First-principles data

r2SCAN gives CsLaHf2O6 (space group Amm2) a formation energy of -3.47 eV per atom. PBEsol gives intermetallic CoCu (space group P4/nmm) (SL with (m, n) = (2, 2)) (remark: doubtful: it includes the strain energy of another functional's geometry) a formation energy of 0.12 eV per atom.